Calculated properties

1. MnVO₄ in Imma: r2SCAN+U (remark: with a line 91% as strong at 734 cm⁻¹) position of the strongest IR band 599 1/cm
2. Li4Ti2O5 in Cmmm, (110) surface: r²SCAN surface formation energy 0.87 J m-2
3. YOsB₂ in Pnma, (101)-oriented surface: r²SCAN work function Φ 2.43 eV
4. Th₂Au₃Al₄Si₂ in Cmmm, (110)-oriented surface: r²SCAN work function Φ 4.09 eV